Ca3AlN3 (P21/c), (011) surface / DFT-r2SCAN / surface energy σ 1.23 J/m2
(010)-oriented Ba3 O9 Sb2 Sr1 surface (#2) / DFT-r2SCAN / surface energy σ 0.98 J/m2